Simulation summary

| Crystal | Symmetry | System | Method | V/N [Å^3/atom] |
|---|---|---|---|---|
| CdI2-type magnesium dibromide | - | -1% equibiaxial strain in (0001) | DFT-LDA | 24.7 |
| SbCoS3 | P4mm, No. 99 | under an applied pressure of 7.5 GPa | PET-MAD-S 1.6 (machine-learned potential) | 17.6 |